Calculated properties

Calculations on orthorhombic PdSn(110) (thickness t = 8.3 Å) with HSE yield a DOS within ~0.2 eV of E_F of 0.343 states/eV per atom.
Calculations on the (010) surface of Ir2Rh3 in P21/m (5.7 Å film) with TM (remark: doubtful) yield a DOS within ~0.2 eV of E_F of 1.510 states/eV per atom.
Calculations on the (110) face of dimanganese arsenide (Mn2As) in F-43m, No. 216 (thickness t = 5.8 Å) with LDA (remark: doubtful) yield a DOS within ~0.2 eV of E_F of 0.876 states/eV per atom, a spin polarization near E_F of 21.41 % and a maximum site-projected spin moment of 2.606 Bohr magnetons.
With r²SCAN, we obtain for a (010) film of Mg2ZnSi (about 8 Å thick (on the ordered crystal's own axes), with Al for the outermost Mg) a DOS within ~0.2 eV of E_F of 0.374 states/eV per atom.
With r²SCAN, we obtain for the (010) surface of Ta4CN in C2/m (7.7 Å film) a DOS within ~0.2 eV of E_F of 0.624 states/eV per atom.
With HSE12s+SOC, we obtain for the (311) face of tellurium (Te) in Pm-3m, No. 221 (thickness t = 10.5 Å) a DOS within ~0.2 eV of E_F of 0.412 states/eV per atom.
Calculations on Ti4Fe in I4/m, No. 87 with MS-PBEl yield a DOS within ~0.2 eV of E_F of 1.228 states/eV per atom.
With r²SCAN, we obtain for the (11-20) surface of Ru3Co2Ni in P3m1 (7.9 Å film) a DOS within ~0.2 eV of E_F of 1.009 states/eV per atom, a spin polarization near E_F of -23.36 % and a maximum site-projected spin moment of 2.141 Bohr magnetons.
With HISS, we obtain for Pd5Ni(110) in P4/mmm, No. 123 (thickness t = 7.7 Å) a DOS within ~0.2 eV of E_F of 0.285 states/eV per atom, a spin polarization near E_F of -15.13 % and a maximum site-projected spin moment of 1.611 Bohr magnetons.
With GGA-PBEsol, we obtain for the (110) surface of ScRhCoIn in F-43m (6.6 Å film) (remark: doubtful) a DOS within ~0.2 eV of E_F of 0.636 states/eV per atom.
With HSE, we obtain for ScHfIrCo(110) in F-43m, No. 216 (thickness t = 4.5 Å) a DOS within ~0.2 eV of E_F of 0.585 states/eV per atom, a spin polarization near E_F of -26.76 % and a maximum site-projected spin moment of 1.755 Bohr magnetons.
Calculations on the (100) surface of TiVO4 in Pmma (7.6 Å film) with r2SCAN+D3(BJ)-ATM yield a DOS within ~0.2 eV of E_F of 0.152 states/eV per atom and a spin polarization near E_F of 99.98 %.
With LDA (VWN), we obtain for MgCe2Cu2 in P4/mbm, No. 127 a DOS within ~0.2 eV of E_F of 2.179 states/eV per atom, a spin polarization near E_F of 12.44 % and a maximum site-projected spin moment of 0.148 Bohr magnetons.
Calculations on CaPd2Sn(10-10) in P6_3/mmc, No. 194 (thickness t = 11.8 Å) with vdW-DF-C09 yield a DOS within ~0.2 eV of E_F of 0.549 states/eV per atom.
Calculations on the (100) surface of TaB in Cmcm (8.2 Å film) with GGA-PBEsol yield a DOS within ~0.2 eV of E_F of 0.634 states/eV per atom.
Calculations on Sc3HfCu2(110) in P4/mmm, No. 123 (thickness t = 9.0 Å) with HSE yield a DOS within ~0.2 eV of E_F of 0.702 states/eV per atom.
Calculations on a (100)-oriented film of BaPdGe3 (t ≈ 9 Å, outermost Pd atoms replaced with Pt) with BLYP (remark: doubtful) yield a DOS within ~0.2 eV of E_F of 0.415 states/eV per atom.
With r²SCAN, we obtain for Pt2Pd7 in P-62m a DOS within ~0.2 eV of E_F of 1.944 states/eV per atom.
With r²SCAN, we obtain for TaNb2CrN2(100) in P4/nmm, No. 129 (thickness t = 4.6 Å) a DOS within ~0.2 eV of E_F of 0.674 states/eV per atom.
Calculations on Nb2Mo3(100) in C2/m, No. 12 (thickness t = 19.4 Å) with GGA-PBEsol yield a DOS within ~0.2 eV of E_F of 0.633 states/eV per atom.
Calculations on Sc6PdSi2(10-10) in P-62m, No. 189 (thickness t = 12.6 Å) with GGA-PBEsol yield a DOS within ~0.2 eV of E_F of 1.449 states/eV per atom.
With GGA-PBEsol, we obtain for the (10-10) surface of YTaN2 in R-3m (3.7 Å film) (remark: doubtful) a DOS within ~0.2 eV of E_F of 0.342 states/eV per atom.
With SOGGA, we obtain for Ni3Te2Se4(110) in C2/m, No. 12 (thickness t = 14.4 Å) a DOS within ~0.2 eV of E_F of 0.649 states/eV per atom.
Calculations on Fe5Pt2Pd2Ni in P4mm, No. 99 with GGA-PBEsol yield a DOS within ~0.2 eV of E_F of 0.678 states/eV per atom, a spin polarization near E_F of -48.89 %, a G_VRH of 100.6 GPa, an aggregate Young's modulus Y (VRH) of 260.8 GPa, a stiffness matrix element C11 of 411.9 GPa and a stiffness matrix element C12 of 75.72 GPa.